Computed values

Task: estimate the r2SCAN+rVV10 result for InGaSb2(100) [P-4m2] [zincblende (110)] with a V3B2(100) [P4/mbm] overlayer.
Answer: shortest distance across 2.07 Å and interface dipole -0.78 eV